Computed values

GaMe3 adsorbed on bare tetragonal SrTiO3(001), TiO2-ended, associative (non-dissociative) adsorption at 0.83 nm⁻²
functional: HSE06-D3//r2SCAN+rVV10
remark: not checked against measurements; the real surface's reconstruction is left out
adsorption energy (negative if bound): -1.71 eV